low-density amorphous InGaZnO4 (4.75 g/cm³), O atom (bonded to 1 In and 2 Zn; 3.53 Å from the defect) at an O vacancy holding one H (charge -1; as H on metal; the missing O was bonded to 1 In, 1 Ga and 1 Zn; nearest metals In at 1.7 Å, Zn at 1.8 Å, Ga at 2.3 Å, In at 3.7 Å and In at 4.2 Å) by r²SCAN (remark: such values missed their lab check; a learned potential made the glass; metals trap two of the electrons, and in HSE06 such forms are almost never as stable as charge +1; the sign means little, as η is near 1) => oxygen-17 quadrupolar coupling C_Q 5.13 MHz, ηQ 0.98